Simulation summary

We ran r2SCAN on grain boundary diffusion of F along the Σ7 (321)[-111] symmetric tilt boundary in fcc Rh (remark: this method missed its lab check) and found that its segregation energy from its most stable site in bulk Rh (negative if bound) is -1.40 eV.

When B diffusion along the coincident-site Rh(111)/Si3N4(0001) heterointerface (β-Si3N4) (matched at 25:3 surface cells, rotated by 30°, Si3N4 strained by 2% and 2%) is calculated with r2SCAN (remark: this method missed its lab check; an idealized interface), the segregation energy from its most stable site in bulk Rh (negative if bound) is -0.88 eV.